Calculated properties

When the reaction O-H* + BEt3 → O-BEt2* + C2H6 (first ligand exchange) on α-Al2O3(0001) bearing 15.3 bridging OH per nm² (hydroxylated) (1.37 nm² cell) is calculated with HSE06-D3(BJ)//r2SCAN+rVV10 (remark: r2SCAN+rVV10 missed its lab check on barriers; a higher saddle may lie on the way; other bonds change too), the barrier height ΔE‡ referenced to the adsorbed reactant state is 1.63 eV, the energy of the activated complex with the isolated reactants taken as zero is 0.79 eV, the reverse activation energy relative to the adsorbed products is 2.40 eV and the overall barrier E_b (biggest climb from any state to a downstream state, up to and including desorption) is 1.63 eV.
We ran HSE06-D3(BJ)//r2SCAN+rVV10 on the etch step (*Si)2(*SiH)SiF + HF(g) + H2O(g) → (*Si)2SiF2 + *SiH2 + H2O(g) (HF breaking the Si-Si dimer bond, with H2O as the proton's relay; biaxially strained by +2%) on H/Si(100)-(2×1) with H-Si-Si-H dimers (1.23 nm² cell) (remark: r2SCAN+rVV10 missed its lab check on barriers; a higher saddle may lie on the way; the saddle covers only part of the step) and found that its ΔE‡ relative to the adsorbed reactants is 1.14 eV.
We ran r2SCAN+rVV10 on the etch step (*Ge)(*GeH)GeF2 + H2O(g) → (*GeH)GeF2(OH) + *GeH (H2O breaking the Ge-Ge back bond; once the site has reacted with 1 HF) on H-terminated Ge(110) (one H per surface Ge atom) (1.36 nm² cell) (remark: this method missed its lab check on barriers; a higher saddle may lie on the way; the saddle covers only part of the step) and found that its ΔE‡ relative to the adsorbed reactants is 1.02 eV, its transition-state energy minus the sum of the isolated reactant energies is 0.73 eV, its reverse barrier height is 1.00 eV and its effective barrier (largest energy rise from an earlier to a later state along the pathway) is 1.02 eV.
When the reaction N-H* + HfCl4 → N-HfCl3* + HCl (first ligand exchange) on (10-10) surface of β-Si3N4 covered by 4.5 NH2 and 4.5 NH per nm² (1.32 nm² cell) is calculated with RPBE//r2SCAN+rVV10 (remark: r2SCAN+rVV10 missed its lab check on barriers), the E_act, greatest rise from an energy minimum to a first-order saddle point is 0.62 eV, the ΔE‡ measured from the infinitely separated reactants is -0.18 eV and the reverse activation barrier, largest minimum-to-saddle rise is 0.29 eV.
When the etch step (*O)2Si(OH)2 + H2O(g) → (*O)Si(OH)3 + *OH (H2O breaking the Si-O back bond, with a neighbouring group of the surface as the proton's relay; once the site has reacted with 1 H2O) on α-quartz SiO2(10-10) surface with 7.6 vicinal Si-OH groups per nm² (1.31 nm² cell) is calculated with rev-vdW-DF2//r2SCAN+rVV10 (remark: r2SCAN+rVV10 missed its lab check on barriers; a higher saddle may lie on the way), the ΔE‡ relative to the adsorbed reactants is 1.50 eV, the transition-state energy minus the sum of the isolated reactant energies is 0.87 eV and the reverse barrier height is 0.86 eV.
We ran r2SCAN+rVV10 on the reaction Ti-O + NH3 → Ti-NH2 + H-O of one molecule with one Ti-O bond in non-crystalline TiSi2O6 (at the bond with the lowest transition state found) (remark: barely checked against measurements; a learned potential made the glass; probably about 0.2 eV too low, to judge by coupled cluster on molecules; the search is unsure in glasses with a metal; a higher saddle may lie on the way) and found that its ΔE‡ relative to the molecule's lowest minimum beside the bond is 1.03 eV.
We ran rev-vdW-DF2//r2SCAN+rVV10 on the reaction SiH3* → SiH2* + H* (decomposition of an adsorbed fragment; the group's H moves to a surface In atom that is two bonds from its site, and its Si atom bonds to a surface As atom that is bonded to its site) at two bonded surface atoms (In-SiH3 and As-H) on otherwise unpassivated InAs(110) surface (1.57 nm² cell) (remark: r2SCAN+rVV10 missed its lab check on barriers) and found that its ΔE‡ is 1.49 eV and its activation energy of the reverse reaction is 0.55 eV.
We ran HSE06-D3(BJ)//r2SCAN+rVV10 on the reaction AsH3(g) → AsH2* + H* (dissociative adsorption; AsH2 goes to the Ga atom and H to the As atom) at two bonded surface atoms (bare Ga and bare As) on clean GaAs(110), strained by +3.0% in its plane (1.44 nm² cell) (remark: r2SCAN+rVV10 missed its lab check on barriers) and found that its forward reaction barrier from the adsorbed state is 1.16 eV, its ΔE‡ measured from the infinitely separated reactants is 0.32 eV and its activation energy of the reverse reaction is 1.31 eV.
When the reaction Si-O + HCl → Si-Cl + H-O of one molecule with one Si-O bond in non-crystalline Al2SiO5 (at one 1.63 Å bond picked as typical, with the attacked Si bonded to 4 O, and the leaving O to 2 Si at an angle of 137° to the bond) is calculated with rev-vdW-DF2 on r2SCAN+rVV10 geometries (remark: barely checked against measurements; a learned potential made the glass; other bonds change too; probably about 0.2 eV too low, to judge by coupled cluster on molecules; the search is unsure in glasses with a metal), the ΔE‡ relative to the molecule's lowest minimum beside the bond is 1.38 eV.
When the etch step *Mg + *OH + HCl(g) + H2O(g) → *Mg-Cl + H2O(g) + H2O(g) (HCl turning OH into H2O, with H2O as the proton's relay) on hydroxylated MgO(111), with 13.1 bridging OH per nm² (0.91 nm² cell) is calculated with RPBE//r2SCAN+rVV10 (remark: not checked against measurements; a higher saddle may lie on the way; a lower path may exist; the saddle covers only a later part of the step; the saddle may be that of another motion), the activation barrier from an intermediate is 0.41 eV, the transition-state energy minus the sum of the isolated reactant energies is -0.64 eV and the max(E_later − E_earlier) over all pairs of states on the reaction pathway, desorption included is 0.80 eV.
When the ligand transfer F* + Htfac → tfac* + HF (tfac = trifluoroacetylacetonate), which hands tfac to a top Li atom (originally bonded to 5 F) on LiF (100) (1.18 nm² cell) is calculated with HSE06-D3(BJ)//r2SCAN+rVV10 (remark: r2SCAN+rVV10 missed its lab check on barriers; a higher saddle may lie on the way; a lower path may exist; the barrier may be largely the molecule's release from another site; the saddle may be that of another motion), the intrinsic barrier from the adsorbed state is 1.92 eV, the relative energy of the transition state, with the separated reactants as zero is 1.14 eV and the reverse activation energy from the adsorbed products is 0.19 eV.
We ran rev-vdW-DF2//r2SCAN+rVV10 on the reaction ZnEt* → Zn* + Et* (further dissociation; following ZnEt2 → ZnEt* + Et*; the grafted Zn is bonded to one O of the surface) on bare wurtzite ZnO(10-10) (1.34 nm² cell) (remark: not checked against measurements; a lower path may exist) and found that its ΔE‡ is 2.12 eV and its activation energy of the reverse reaction is 0.14 eV.
We ran PBE0-D3(BJ) on r2SCAN+rVV10 geometries on the reaction Hf-O + HCl → Hf-Cl + H-O of one molecule with one Hf-O bond in non-crystalline Hf2Si2O5N2 (at the bond with the lowest transition state found) (remark: barely checked against measurements; a learned potential made the glass; probably about 0.2 eV too low, to judge by coupled cluster on molecules; the search is unsure in glasses with a metal; the molecule may have easier ways to react; the attacked bond doesn't fully break) and found that its ΔE‡ relative to the molecule's lowest minimum beside the bond is 0.08 eV.
When the ligand transfer F* + AlCl3 → Cl* + AlFCl2, which hands Cl to a top Hf atom (originally bonded to 6 F) on HfF4 (100) (1.52 nm² cell) is calculated with HSE06-D3(BJ)//r2SCAN+rVV10 (remark: r2SCAN+rVV10 missed its lab check on barriers), the intrinsic barrier from the adsorbed state is 0.33 eV, the relative energy of the transition state, with the separated reactants as zero is -1.38 eV and the reverse activation energy from the adsorbed products is 0.52 eV.
When the reaction Al-O + H2O → Al-OH + H-O of one molecule with one Al-O bond in non-crystalline LaAlO3 (at one 1.73 Å bond picked as typical, with the attacked Al bonded to 4 O, and the leaving O to 2 Al and 2 La at angles of 84°, 118° and 131° to the bond) is calculated with r2SCAN+rVV10 (remark: barely checked against measurements; a learned potential made the glass; other bonds change too; probably about 0.2 eV too low, to judge by coupled cluster on molecules; the search is unsure in glasses with a metal; includes the molecule's move from another atom, where it may react more easily; the attacked bond doesn't fully break), the ΔE‡ relative to the molecule's lowest minimum beside the bond is 1.47 eV.
When the reaction Si-O + HF → Si-F + H-O of one molecule with one Si-O bond in amorphous Y2Si2O7 (at one 1.57 Å bond picked for a low transition state, with the attacked Si bonded to 4 O, and the leaving O to 1 Si and 2 Y at angles of 125° and 140° to the bond) is calculated with PBE0-D3(BJ) on r2SCAN+rVV10 geometries (remark: barely checked against measurements; a learned potential made the glass; other bonds change too; probably about 0.2 eV too low, to judge by coupled cluster on molecules; the search is unsure in glasses with a metal; the highest of 2 saddles; includes the molecule's move from another atom, where it may react more easily; the attacked bond doesn't fully break), the ΔE‡ relative to the molecule's lowest minimum beside the bond is 0.22 eV.
When the reaction O-GaEt2* + H2O → O-GaEt(OH)* + C2H6 (co-reactant's ligand exchange; following O-H* + GaEt3 → O-GaEt2* + C2H6; the grafted Ga is bonded to one O and one OH of the surface) on hydroxylated bixbyite In2O3(111) with 3.4 bridging OH/nm² (1.78 nm² cell) is calculated with RPBE//r2SCAN+rVV10 (remark: r2SCAN+rVV10 missed its lab check on barriers; a higher saddle may lie on the way; the barrier may be largely the molecule's release from another site), the forward reaction barrier from the adsorbed state is 1.14 eV, the ΔE‡ measured from the infinitely separated reactants is 0.72 eV and the reverse activation energy from the adsorbed products is 1.42 eV.
When the etch step *TaF2 + *F → TaF3(g) (the Ta is an adatom, and takes F from the terrace) on Ta(110) with 0.8 F per nm² on its terrace (1.23 nm² cell) is calculated with r2SCAN+rVV10 (remark: not checked against measurements), the kinetic barrier is 1.02 eV and the E_a,rev (from an intermediate) is 0.41 eV.
When the reaction CoCp(CO)2 → Co(C5H5)(CO)* + CO* (dissociative adsorption) on bare Pd(111) surface (1.05 nm² cell) is calculated with rev-vdW-DF2//r2SCAN+rVV10 (remark: r2SCAN+rVV10 missed its lab check on barriers; its electronic state is in doubt), the forward reaction barrier from the adsorbed state is 0.26 eV, the ΔE‡ measured from the infinitely separated reactants is -2.20 eV and the activation energy of the reverse reaction is 0.79 eV.
We ran HSE06-D3(BJ)//r2SCAN+rVV10 with a CCSD(T) cluster correction on the etch step (*Si)SiCl3 + Cl(g) → *Si• + SiCl4(g) (Cl• breaking the last Si-Si back bond; once the site has reacted with 2 Cl2) on Si0.5Ge0.5(100)-(2×1) surface, each dimer atom capped by one Cl (at a site where one Si atom starts bonded to Cl at 2.05, Cl at 2.06, Cl at 2.06, Si at 2.46 Å, 1.22 nm² cell) (remark: this method missed its lab check on barriers; includes the strain of a crowded layer; one random arrangement of the alloy; semilocal DFT tends to lower or remove radicals' barriers) and found that its intrinsic barrier from the adsorbed state is 0.72 eV.
We ran RPBE//r2SCAN+rVV10 on the reaction CoCp(CO)2 → Co(C5H5)(CO)* + CO (neutral ligand's displacement) on hydroxylated m-HfO2(-111), OH_t = 2.3 nm⁻² and OH_br = 2.3 nm⁻² (t = terminal, br = bridging) (1.31 nm² cell) (remark: not checked against measurements; a spin crossing wasn't calculated; its electronic state is in doubt; the barrier may be largely the molecule's release from another site) and found that its forward reaction barrier from the adsorbed state is 1.38 eV, its ΔE‡ measured from the infinitely separated reactants is 1.85 eV and its reverse activation energy from the adsorbed products is 0.19 eV.
When the reaction NH3(g) + Cl* → NH2* + HCl(g) (exchange with a surface group; the molecule's H atom bonds to the surface group's Cl atom, and the rest of the molecule stays on the surface) at a surface In atom on otherwise unpassivated InN(11-20) surface (a neighbouring N bears H, 1.40 nm² cell) is calculated with rev-vdW-DF2//r2SCAN+rVV10 (remark: not checked against measurements; no saddle was found; the reference surface relaxed to a lower form; the surface rearranged as it relaxed), the forward reaction barrier from the adsorbed state is 2.78 eV.
When the reaction O-H* + InMe3 → O-InMe2* + CH4 (first ligand exchange) on hydroxylated m-ZrO2(-111) (2.3 terminal OH, 2.3 bridging OH and 2.3 H2O per nm²) (1.33 nm² cell) is calculated with RPBE//r2SCAN+rVV10 (remark: r2SCAN+rVV10 missed its lab check on barriers; other bonds change too), the forward reaction barrier from the adsorbed state is 0.53 eV and the max(E_j − E_i) over all states i and later states j of the reaction path, including the desorbed state is 0.82 eV.
When the reaction B(C2H5)3(g) → B(C2H5)2* + C2H5* (dissociative adsorption; B(C2H5)2 goes to the N rest atom and C2H5 to the Al adatom) at an adatom and the nearest rest atom (bare Al and bare N) on Al-adatom-stabilized clean AlN(000-1)-(2×2) surface (1.00 nm² cell) is calculated with r2SCAN+rVV10 (remark: this method missed its lab check on barriers), the forward reaction barrier from the adsorbed state is 0.47 eV, the ΔE‡ measured from the infinitely separated reactants is -1.18 eV, the activation energy of the reverse reaction is 1.95 eV and the overall reaction barrier, maximum energy rise from any state to a subsequent state is 0.47 eV.
We ran r2SCAN+rVV10 on the reaction Al-O + H2 → Al-H + H-O of one molecule with one Al-O bond in non-crystalline HfAl2O5 (at one 1.8 Å bond picked for a low transition state, with the attacked Al bonded to 4 O, and the leaving O to 3 Al at angles of 120° and 131° to the bond) (remark: barely checked against measurements; a learned potential made the glass; other bonds change too; probably about 0.2 eV too low, to judge by coupled cluster on molecules; the search is unsure in glasses with a metal) and found that its ΔE‡ relative to the molecule's lowest minimum beside the bond is 0.20 eV.
When the reaction O-H* + Ta(NMe2)5 → O-Ta(NMe2)4* + HNMe2 (first ligand exchange) on hydroxylated β-Ga2O3(010) with a terminal-OH coverage of 5.8 per nm² and a bridging-OH coverage of 5.8 per nm² (1.37 nm² cell) is calculated with ωB97M-V//r2SCAN+rVV10 (remark: r2SCAN+rVV10 missed its lab check on barriers), the forward reaction barrier from the adsorbed state is 0.48 eV and the ΔE‡ measured from the infinitely separated reactants is -0.71 eV.
We ran rev-vdW-DF2//r2SCAN+rVV10 on the reaction O-Ti(NMe2)3* + H2O → O-Ti(NMe2)2(OH)* + HNMe2 (co-reactant's ligand exchange; following O-H* + Ti(NMe2)4 → O-Ti(NMe2)3* + HNMe2; the grafted Ti is bonded to one O and one OH of the surface) on hydroxylated hexagonal La2O3(0001), with 10.0 OH per nm² (1.20 nm² cell) (remark: r2SCAN+rVV10 missed its lab check on barriers; the barrier may be largely the molecule's release from another site) and found that its E_act, greatest rise from an energy minimum to a first-order saddle point is 0.09 eV, its ΔE‡ measured from the infinitely separated reactants is -0.50 eV, its reverse activation energy from the adsorbed products is 0.13 eV and its max(E_j − E_i) over all states i and later states j of the reaction path, including the desorbed state is 0.14 eV.
We ran HSE06-D3(BJ)//r2SCAN+rVV10 on the reaction BH2* → BH* + H* (decomposition of an adsorbed fragment; the group's H moves to a surface C atom that is bonded to its site) at the two atoms of one dimer (C-BH2 and bare C) on otherwise H-covered C(001)-2×1 (diamond) (1.01 nm² cell) (remark: r2SCAN+rVV10 missed its lab check on barriers; the surface rearranged as it relaxed) and found that its ΔE‡ is 1.04 eV.
When the ligand transfer F* + AlCl2(CH3) → Cl* + AlFCl(CH3), which hands Cl to a top La atom (originally bonded to 9 F) on LaF3 (0001) (1.33 nm² cell) is calculated with RPBE//r2SCAN+rVV10 (remark: r2SCAN+rVV10 missed its lab check on barriers; a higher saddle may lie on the way; a lower path may exist; other bonds change too), the intrinsic barrier from the adsorbed state is 1.00 eV, the relative energy of the transition state, with the separated reactants as zero is 0.03 eV, the reverse activation energy from the adsorbed products is 1.52 eV and the largest cumulative energy rise from any state to a later one on the reaction and desorption pathway is 1.37 eV.